{"compound": "Ta3NbCo4Si4", "space_group": "P-43m", "method": "r2SCAN meta-GGA", "remark": "doubtful", "hole mass (harmonic mean over directions) [m_e]": 0.634}
{"compound": "SrCaNI", "space_group": "P-3m1", "method": "DFT-LDA", "remark": "doubtful", "hole mass (harmonic mean over directions) [m_e]": 3.956}
{"compound": "BaGeF6 (barium fluorogermanate)", "space_group": "R-3", "method": "HSEsol+SOC", "remark": "doubtful", "hole mass (harmonic mean over directions) [m_e]": 5.122}
{"compound": "RbAlSbH", "space_group": "R3m", "method": "DFT (PBEsol)", "remark": "doubtful", "hole mass (harmonic mean over directions) [m_e]": 0.272}